GGA-PBEsol gives a (0001) film of Ni2Sn3 (about 11 Å thick, with Co for the outermost Ni) (remark: doubtful) a net spin moment of 0.13 μ_B/atom.

r²SCAN predicts that the (110) surface of Ta2MnRu (P4/mmm) (6.5 Å film) has a net spin moment of 0.10 μ_B/atom.

HSE gives a (010) film of IrNiO4 (about 12 Å thick ({110} on the underlying tetragonal axes), with C for the outermost O) a net spin moment of 0.24 μ_B/atom.

r²SCAN+rVV10 gives the (11-20) surface of Ru2CoNi2Al3 (R3m) (6.1 Å film) a net spin moment of 0.44 μ_B/atom.

r²SCAN predicts that a clinopyroxene MnGeO3(001) slab (t_film = 10.3 Å) (remark: not the ground state) has a net spin moment of 1.00 μ_B/atom.

HISS predicts that the (110) surface of TiVO4 (Pmma) (5.3 Å film) has a net spin moment of 0.17 μ_B/atom.

M06-SX predicts that Ca2RuIrO6 (C2/m) (remark: doubtful) has a net spin moment of 0.10 μ_B/atom.

GGA-PBEsol predicts that a (101) surface slab of La3Ta2N6 (around 12 angstroms thick, outermost tantalum swapped out for chromium) has a net spin moment of 0.12 μ_B/atom.